Within TASK, an O vacancy with added H near the interface of SiO2 on Si0.75Ge0.25(001) strained to Si (0.4 Å into the amorphous SiO2 from interface 1) (remark: one site in one model; shallow levels aren't counted; its depth differs with its charge) is found to have a preferred charge state in the p-type limit (Fermi level at the Si0.75Ge0.25 VBM) of 1 e and a stable charge q at the Si0.75Ge0.25 conduction-band edge Fermi level position of 0.00 e.